crystal & symmetry & system & functional & remark & result \\
\hline
FeGa & No. 166 & point defect $\mathrm{Ru_{Fe}}$ (site 1 of 3), 1 out of 13 & PBEsol+DMFT & - & largest screened d-shell local moment in the paramagnetic phase 1.849 μ_B; highest instantaneous on-site magnetic moment of the d electrons 2.345 μ_B \\
V3C & Cmcm & Ta substituting for V (15-fold site), 1 in 18 & PBEsol+DMFT & - & largest screened d-shell local moment in the paramagnetic phase 0.135 μ_B; highest instantaneous on-site magnetic moment of the d electrons 1.817 μ_B \\
TiNi4P2 & P42/mnm & Te substituting for P, 1 in 8 & PBEsol+DMFT & - & largest screened d-shell local moment in the paramagnetic phase 0.233 μ_B; highest instantaneous on-site magnetic moment of the d electrons 1.645 μ_B \\
WMo$_{3}$Se$_{6}$Te$_{2}$ & No. 6 & point defect $\mathrm{Sb_{Te}}$ (next to 2 Mo and 1 W), 1 out of 4 & PBEsol+DMFT & - & largest screened d-shell local moment in the paramagnetic phase 0.130 μ_B; highest instantaneous on-site magnetic moment of the d electrons 1.769 μ_B \\
MoVSe$_{4}$ & No. 164 & - & PBEsol+DMFT & - & largest screened d-shell local moment in the paramagnetic phase 0.656 μ_B; highest instantaneous on-site magnetic moment of the d electrons 1.900 μ_B \\
rhombohedral LaNiO$_{3}$ & - & substitutional vanadium impurity at the nickel site, dopant: V, 25% & PBEsol+DMFT & - & largest screened d-shell local moment in the paramagnetic phase 1.628 μ_B; highest instantaneous on-site magnetic moment of the d electrons 1.777 μ_B \\
PdCrO$_{4}$ & No. 109 & point defect $\mathrm{Mo_{Cr}}$, 1 out of 4 & PBEsol+DMFT & - & largest screened d-shell local moment in the paramagnetic phase 2.792 μ_B; highest instantaneous on-site magnetic moment of the d electrons 2.997 μ_B \\
Heusler FeCo$_{2}$Ge & No. 225 & point defect $\mathrm{Ni_{Fe}}$, dopant: Ni, 25% & PBEsol+DMFT & - & largest screened d-shell local moment in the paramagnetic phase 2.577 μ_B; highest instantaneous on-site magnetic moment of the d electrons 2.767 μ_B \\
TaMoN$_{2}$ & No. 3 & - & PBEsol+DMFT & - & largest screened d-shell local moment in the paramagnetic phase 0.122 μ_B; highest instantaneous on-site magnetic moment of the d electrons 1.687 μ_B; mass enhancement factor 1.092 \\
NiCu$_{3}$O$_{6}$ & No. 65 & - & PBEsol+DMFT & - & largest screened d-shell local moment in the paramagnetic phase 1.171 μ_B; highest instantaneous on-site magnetic moment of the d electrons 1.546 μ_B \\
VSn$_{4}$S$_{5}$Se$_{5}$ & No. 156 & point defect $\mathrm{v_{Sn}}^{×}$ (site 3 of 4), 45-atom simulation cell & PBEsol+DMFT & doubtful: the cells may differ in a second way, such as a distortion that only some of them made, so their differences needn't come from the stated change & largest screened d-shell local moment in the paramagnetic phase 1.918 μ_B; highest instantaneous on-site magnetic moment of the d electrons 2.383 μ_B \\
Rh$_{5}$Co & No. 164 & (10$\bar{1}$0)-oriented surface, film thickness 4.6 Å & PBEsol+DMFT & - & largest screened d-shell local moment in the paramagnetic phase 1.301 μ_B; highest instantaneous on-site magnetic moment of the d electrons 1.833 μ_B; mass enhancement factor 1.960 \\
MnCoGe & No. 189 & (10$\bar{1}$0)-oriented surface, film thickness 5.3 Å & PBEsol+DMFT & - & largest screened d-shell local moment in the paramagnetic phase 3.524 μ_B; highest instantaneous on-site magnetic moment of the d electrons 3.666 μ_B \\
CoAl6Si2 & P31m & - & PBEsol+DMFT & - & largest screened d-shell local moment in the paramagnetic phase 0.039 μ_B; highest instantaneous on-site magnetic moment of the d electrons 1.300 μ_B \\
MgH6Cu3O6Cl2 & P-3m1 & neutral O vacancy, 36-atom cell & PBEsol+DMFT & - & largest screened d-shell local moment in the paramagnetic phase 0.930 μ_B; highest instantaneous on-site magnetic moment of the d electrons 0.972 μ_B \\
Fe$_{3}$Pt & No. 139 & - & PBEsol+DMFT & - & largest screened d-shell local moment in the paramagnetic phase 2.007 μ_B; highest instantaneous on-site magnetic moment of the d electrons 2.509 μ_B \\
AlN & F-43m & Mn substituting for Al, 1 in 27 & PBEsol+DMFT & - & largest screened d-shell local moment in the paramagnetic phase 3.781 μ_B; highest instantaneous on-site magnetic moment of the d electrons 3.891 μ_B \\
ScPdGa & No. 62 & (001)-oriented surface, film thickness 7.5 Å & PBEsol+DMFT & - & largest screened d-shell local moment in the paramagnetic phase 0.015 μ_B; highest instantaneous on-site magnetic moment of the d electrons 0.765 μ_B; mass enhancement factor 1.004 \\
Hf$_{3}$TiIn & No. 63 & - & PBEsol+DMFT & - & largest screened d-shell local moment in the paramagnetic phase 0.139 μ_B; highest instantaneous on-site magnetic moment of the d electrons 1.633 μ_B \\
La$_{2}$MnIr$_{3}$Si$_{4}$ & No. 21 & - & PBEsol+DMFT & - & largest screened d-shell local moment in the paramagnetic phase 2.497 μ_B; highest instantaneous on-site magnetic moment of the d electrons 2.939 μ_B \\
Ca2ScMoO6 & C2/m & N substituting for O (4-fold site), 16.7% N & PBEsol+DMFT & - & largest screened d-shell local moment in the paramagnetic phase 0.079 μ_B; highest instantaneous on-site magnetic moment of the d electrons 1.590 μ_B \\
Zr$_{5}$NiSb$_{3}$ & No. 193 & point defect $\mathrm{Zn_{Ni}}$, 1 out of 4 & PBEsol+DMFT & - & largest screened d-shell local moment in the paramagnetic phase 0.072 μ_B; highest instantaneous on-site magnetic moment of the d electrons 1.046 μ_B \\
CrNi5P & P4/mmm & Se substituting for P, 1 in 4 & PBEsol+DMFT & - & largest screened d-shell local moment in the paramagnetic phase 3.350 μ_B; highest instantaneous on-site magnetic moment of the d electrons 3.645 μ_B \\
YFeRuAsP & C2 & - & PBEsol+DMFT & - & largest screened d-shell local moment in the paramagnetic phase 0.220 μ_B; highest instantaneous on-site magnetic moment of the d electrons 1.706 μ_B; mass enhancement factor 1.228 \\